First-principles data

HSE06 run on MgCaSb2 [I4/mmm] finished: calculated electronic band gap = 0.0 eV
PBEsol+U run on WMnMg2O6 [P21/c], ferromagnetic finished: maximum local spin moment = 4.571 μB